- clean Si(100)-p(2×2) surface with asymmetric dimers, C atom (in C12H29N3Ta; bonded to 3 H and C; 4.4 Å above the adsorbate-free surface's top heavy atom; one of 5 alike) of reacted Ta(NtBu)(NEt2)3 (split into C12H29N3Ta (on Si) and C4H10N (on Si)), adsorbed at a surface density of 0.42 × 10¹⁴ per cm²: r²SCAN on r²SCAN+rVV10 geometries (remark: other products may be lower) Bader atomic charge q(C) in the electronic ground state -0.03 e, Bader charge on C in the core-hole state, including the charge of the hole -1.10 e, extra electrons in the adsorbate's Bader volumes with the core hole relative to the ground state (overestimate of charge transfer) 0.25, initial-state ΔBE(C 1s) range across like atoms (max − min) 0.18 eV
- clean AlN(10-10) surface, C atom (bonded to 3 C) of adsorbed Pt(MeCp)Me3 (with a ligand detached from its metal), adsorbed at a surface density of 1.08 × 10¹⁴ per cm²: r²SCAN on r²SCAN+rVV10 geometries (remark: partly dissociated, with a bond stretched by over 18%) Bader atomic charge q(C) in the electronic ground state 0.03 e, Bader charge on C in the core-hole state, including the charge of the hole -1.20 e, extra electrons in the adsorbate's Bader volumes with the core hole relative to the ground state (overestimate of charge transfer) 0.24
- fluorinated monoclinic HfO2(-111), with 18.3 F per nm², C atom (bonded to 3 H and N; C-N 1.45 Å; one of 9 alike) of intact adsorbed Ta(NMe2)5, coverage 0.76 per nm²: r²SCAN on r²SCAN+rVV10 geometries (remark: the surface is metastable, as it has a lower form; a bond of the surface opens) Bader atomic charge q(C) in the electronic ground state 0.33 e, Bader charge on C in the core-hole state, including the charge of the hole -0.75 e, extra electrons in the adsorbate's Bader volumes with the core hole relative to the ground state (overestimate of charge transfer) 0.09, initial-state ΔBE(C 1s) range across like atoms (max − min) 1.26 eV
- clean Ge(100)-p(2×2) surface with asymmetric dimers, C atom (bonded to 2 C and O) of intact adsorbed hexafluoroacetylacetone (enol), adsorbed at a surface density of 0.78 × 10¹⁴ per cm²: r²SCAN on r²SCAN+rVV10 geometries Bader atomic charge q(C) in the electronic ground state 0.62 e
- (010)-oriented β-Ga2O3 with a hydroxylated surface (terminal OH: 5.8 × 10¹⁴ cm⁻², bridging OH: 5.8 × 10¹⁴ cm⁻²), C atom (in C2H3O2; bonded to 2 O and C) of the adsorbed product of the step OH* + AcOH → OAc* + H2O, adsorbed at a surface density of 0.73 × 10¹⁴ per cm²: r²SCAN on r²SCAN+rVV10 geometries (remark: the product may have lower forms) Bader atomic charge q(C) in the electronic ground state 1.59 e
- hydroxylated (-111) surface of monoclinic ZrO2 with 4.5 bridging OH groups per nm², C atom (bonded to H, 2 C and Hf; one of 8 alike) of intact adsorbed Hf(MeCp)2Me(OMe), adsorbed at a surface density of 0.75 × 10¹⁴ per cm²: r²SCAN on r²SCAN+rVV10 geometries Bader atomic charge q(C) in the electronic ground state -0.21 e, Bader charge on C in the core-hole state, including the charge of the hole -1.28 e, extra electrons in the adsorbate's Bader volumes with the core hole relative to the ground state (overestimate of charge transfer) 0.12, initial-state ΔBE(C 1s) range across like atoms (max − min) 0.43 eV
- Ru(0001) (clean surface), C atom (bonded to 3 H and C; one of 8 alike) of intact adsorbed Hf(OiPr)4, adsorbed at a surface density of 0.63 × 10¹⁴ per cm²: r²SCAN on r²SCAN+rVV10 geometries Bader atomic charge q(C) in the electronic ground state -0.02 e, Bader charge on C in the core-hole state, including the charge of the hole -1.11 e, extra electrons in the adsorbate's Bader volumes with the core hole relative to the ground state (overestimate of charge transfer) 0.45, initial-state ΔBE(C 1s) range across like atoms (max − min) 0.74 eV
- (111) face of TiN with NH filling all positions of the missing next nitrogen layer, C atom (in C2H6In; bonded to 3 H and In; one of 2 alike) of the adsorbed product of the step N-H* + InMe3 → N-InMe2* + CH4, adsorbed at a surface density of 1.08 × 10¹⁴ per cm²: r²SCAN on r²SCAN+rVV10 geometries (remark: an idealized termination; the product may have lower forms; the hole is probably overscreened in this small cell) Bader charge on C in the core-hole state, including the charge of the hole -1.24 e, extra electrons in the adsorbate's Bader volumes with the core hole relative to the ground state (overestimate of charge transfer) 0.52